{"formula": "rhombohedral BaNi3", "sg": "R-3m", "xc": "DFT (r2SCAN)", "formation energy [eV atom⁻¹]": 0.02}
{"formula": "RbAgF2", "sg": "R-3m", "xc": "DFT (r2SCAN)", "formation energy [eV atom⁻¹]": -1.95}
{"formula": "cubic LiAlC", "sg": "F-43m", "xc": "PET-OMat-S+D3(BJ) (machine-learned potential)", "formation energy [eV atom⁻¹]": -0.23}
{"formula": "tetragonal PtAu3", "sg": "P4/mmm", "xc": "TPSS", "formation energy [eV atom⁻¹]": 0.02}
{"formula": "tetragonal WRh4", "sg": "I4/mmm", "xc": "MACE-MPA-0 (machine-learned potential)", "formation energy [eV atom⁻¹]": -0.07}
{"formula": "tetragonal NaLi3S2", "sg": "P-4m2", "xc": "DFT (LDA)", "formation energy [eV atom⁻¹]": -1.33}
{"formula": "trigonal In3TePS", "sg": "P3m1", "xc": "rev-vdW-DF2", "formation energy [eV atom⁻¹]": -0.29}
{"formula": "trigonal SrMgCo2Si2", "sg": "P-3m1", "xc": "r2SCAN+rVV10", "formation energy [eV atom⁻¹]": -0.35}